According to MACE-MPA-0+D3(BJ) (machine-learned potential), copper indium aluminum oxide (Cu3In2AlO6) (C2/m) has a shear modulus (Hill average) of 44.16 GPa, a Young's modulus (Hill average) of 119.6 GPa, a Poisson's ratio (Hill average) of 0.354, a longitudinal speed of sound in a polycrystal of 5.731 km/s, a transverse speed of sound in a polycrystal of 2.726 km/s and an elastic Debye temperature of 391.8 K.

According to MS2, rock-salt ScN has a shear modulus (Hill average) of 175.8 GPa, a Young's modulus (Hill average) of 415.8 GPa, an elastic constant C11 of 443.4 GPa, an elastic constant C12 of 106.1 GPa, an elastic constant C44 of 180.7 GPa and a Poisson's ratio (Hill average) of 0.183.

At the rigid-ion Morse (force field) level, MgSiO3 (R32) shows a shear modulus (Hill average) of 75.20 GPa, a Young's modulus (Hill average) of 202.0 GPa, an elastic constant C11 of 339.9 GPa, an elastic constant C12 of 177.6 GPa, an elastic constant C13 of 110.5 GPa and an elastic constant C33 of 457.0 GPa. In experiments on MgSiO3 (enstatite, orthorhombic pyroxene), the shear modulus is 75.7 GPa (298 K, isotropic average). In experiments on MgSiO3 (phase not stated), the Young's modulus is 90 GPa (ceramic).

At the SevenNet-0 (machine-learned potential) level, Zn5S3Te2 (C2) shows a shear modulus (Hill average) of 17.84 GPa and a Young's modulus (Hill average) of 48.45 GPa.

According to DFT (PBEsol), Cd2Zn2S3Te (P3m1) (remark: doubtful) has a shear modulus (Hill average) of 17.36 GPa, a Young's modulus (Hill average) of 47.38 GPa, an elastic constant C11 of 76.26 GPa, an elastic constant C12 of 50.19 GPa, an elastic constant C13 of 39.97 GPa and an elastic constant C33 of 115.2 GPa.

At the PET-OMat-S (machine-learned potential) level, indium aluminum gallium nitride (In3AlGa2N6) (P31m) shows a shear modulus (Hill average) of 76.79 GPa, a Young's modulus (Hill average) of 194.5 GPa, a highest zone-centre vibration of the computed cell of 675.4 cm⁻¹, an energy of mixing from InGaN2 and InAlN2 in the P3m1 structure of -1.181 meV/atom, a Poisson's ratio (Hill average) of 0.267 and a Vickers hardness (empirical estimate) of 11.60 GPa.

At the PET-OMAD-S (machine-learned potential) level, gold niobium selenide (Au3NbSe4) (P-43m) shows a shear modulus (Hill average) of 18.09 GPa, a Young's modulus (Hill average) of 46.50 GPa, an elastic constant C11 of 68.95 GPa, an elastic constant C12 of 19.63 GPa and an elastic constant C44 of 14.68 GPa.

At the PET-OMat-S (machine-learned potential) level, tin silicide (Sn3Si) (P-4m2) shows a shear modulus (Hill average) of 25.79 GPa, a Young's modulus (Hill average) of 64.03 GPa, an energy of mixing from Si and Sn in the Fd-3m structure of 115.3 meV/atom, a Poisson's ratio (Hill average) of 0.241, a longitudinal speed of sound in a polycrystal of 3.907 km/s and a transverse speed of sound in a polycrystal of 2.282 km/s.

At the GFN1-xTB (tight binding) level, TaSi5C6 (P3m1) shows a shear modulus (Hill average) of 101.6 GPa, a Young's modulus (Hill average) of 258.3 GPa, an elastic constant C11 of 350.0 GPa, an elastic constant C12 of 122.7 GPa, an elastic constant C13 of 88.67 GPa and an elastic constant C33 of 390.1 GPa.

According to MACE-MPA-0 (machine-learned potential), ScVMnCo (P4mm) has a shear modulus (Hill average) of 49.87 GPa, a Young's modulus (Hill average) of 132.9 GPa, an elastic constant C11 of 240.5 GPa, an elastic constant C12 of 69.22 GPa, an elastic constant C13 of 99.06 GPa and an elastic constant C33 of 176.8 GPa.

According to PET-OMat-S (machine-learned potential), Sn2GeSi (R3m) has a shear modulus (Hill average) of 23.13 GPa, a Young's modulus (Hill average) of 58.96 GPa, an elastic constant C11 of 70.21 GPa, an elastic constant C12 of 26.51 GPa, an elastic constant C13 of 27.47 GPa and an elastic constant C33 of 91.35 GPa.

At the PET-OMat-S (machine-learned potential) level, molybdenum tungsten oxide (Mo3WO12) (P1) shows a shear modulus (Hill average) of 32.42 GPa, a Young's modulus (Hill average) of 77.52 GPa, a highest zone-centre vibration of the computed cell of 966.0 cm⁻¹, a Poisson's ratio (Hill average) of 0.195, a longitudinal speed of sound in a polycrystal of 4.173 km/s and a transverse speed of sound in a polycrystal of 2.567 km/s.

At the PET-OMat-S+D3(BJ) (machine-learned potential) level, Ga4AlP4As (Cm) shows a shear modulus (Hill average) of 47.68 GPa, a Young's modulus (Hill average) of 119.2 GPa, a Poisson's ratio (Hill average) of 0.250, a Vickers hardness (empirical estimate) of 7.199 GPa, a longitudinal speed of sound in a polycrystal of 5.942 km/s and a transverse speed of sound in a polycrystal of 3.430 km/s.

At the MACE-MPA-0 (machine-learned potential) level, nickel arsenide (Ni2As) (P-62m) shows a shear modulus (Hill average) of 17.78 GPa, a Young's modulus (Hill average) of 51.36 GPa, an elastic constant C11 of 221.2 GPa, an elastic constant C12 of 149.9 GPa, an elastic constant C13 of 139.7 GPa and an elastic constant C33 of 149.9 GPa.

According to PET-MAD-S 1.6+D3(BJ) (machine-learned potential), tantalum niobium phosphide (TaNb3P4) (C2) has a shear modulus (Hill average) of 101.1 GPa, a Young's modulus (Hill average) of 253.9 GPa, a highest zone-centre vibration of the computed cell of 385.4 cm⁻¹ and an energy of mixing from NbP and TaP in the I41md structure of -0.705 meV/atom.

At the PET-OMAD-S (machine-learned potential) level, Ga7AsP3Sb3 (R3) shows a shear modulus (Hill average) of 36.11 GPa, a Young's modulus (Hill average) of 90.71 GPa, an elastic constant C11 of 117.0 GPa, an elastic constant C12 of 37.65 GPa, an elastic constant C13 of 30.61 GPa and an elastic constant C33 of 126.3 GPa.

According to PET-OMat-S (machine-learned potential), Al3Ga2P3As2 (Cm) has a shear modulus (Hill average) of 43.93 GPa, a Young's modulus (Hill average) of 109.7 GPa and a highest zone-centre vibration of the computed cell of 420.8 cm⁻¹.

According to CHGNet 0.3.0 (machine-learned potential), titanium vanadium molybdenum oxide (TiVMo2O8) (P-1) (remark: doubtful: it relaxed to a cell whose proportions differ from the given one's by over 8%) has a shear modulus (Hill average) of 47.32 GPa, a Young's modulus (Hill average) of 129.9 GPa, a highest zone-centre vibration of the computed cell of 612.6 cm⁻¹, a Poisson's ratio (Hill average) of 0.372, a longitudinal speed of sound in a polycrystal of 6.765 km/s and a transverse speed of sound in a polycrystal of 3.049 km/s.

At the DFT (PBEsol) level, intermetallic Sc4Al3Ru (Im-3m) shows a shear modulus (Hill average) of 59.00 GPa, a Young's modulus (Hill average) of 148.0 GPa, a highest zone-centre vibration of the computed cell of 378.8 cm⁻¹, an energy of mixing from ScRu and ScAl in the Pm-3m structure of -26.93 meV/atom, a Poisson's ratio (Hill average) of 0.254 and a longitudinal speed of sound in a polycrystal of 6.549 km/s.

According to SevenNet-0+D3(BJ) (machine-learned potential), In6Se5S (Cm) has a shear modulus (Hill average) of 10.55 GPa, a Young's modulus (Hill average) of 28.27 GPa and a Poisson's ratio (Hill average) of 0.340.

According to PET-MAD-S 1.6+D3(BJ) (machine-learned potential), magnesium zinc iodide (MgZn3I8) (P-3m1) has a shear modulus (Hill average) of 11.21 GPa, a Young's modulus (Hill average) of 28.36 GPa, an elastic constant C11 of 55.41 GPa, an elastic constant C12 of 21.38 GPa, an elastic constant C13 of 5.86 GPa and an elastic constant C33 of 24.77 GPa.

At the PET-OMat-S (machine-learned potential) level, platinum gold tin germanide (PtAuSnGe7) (P1) shows a shear modulus (Hill average) of 23.02 GPa, a Young's modulus (Hill average) of 61.99 GPa, a highest zone-centre vibration of the computed cell of 181.7 cm⁻¹ and an energy of mixing from PtAuSn8 and PtAuGe8 in the C222 structure of 12.46 meV/atom.

At the SevenNet-0 (machine-learned potential) level, InGaAl2SiO8 (Cm) shows a shear modulus (Hill average) of 69.39 GPa, a Young's modulus (Hill average) of 181.1 GPa, a highest zone-centre vibration of the computed cell of 825.3 cm⁻¹, an energy of mixing from Ga2Al2SiO8 and In2Al2SiO8 in the C2/m structure of 14.87 meV/atom, a Poisson's ratio (Hill average) of 0.305 and a longitudinal speed of sound in a polycrystal of 7.263 km/s.

At the DFT (r2SCAN) level, intermetallic ThSc (P4/mmm) shows a shear modulus (Hill average) of 30.11 GPa, a Young's modulus (Hill average) of 76.27 GPa, a Poisson's ratio (Hill average) of 0.267, a longitudinal speed of sound in a polycrystal of 3.426 km/s, a transverse speed of sound in a polycrystal of 1.933 km/s and an elastic Debye temperature of 209.5 K.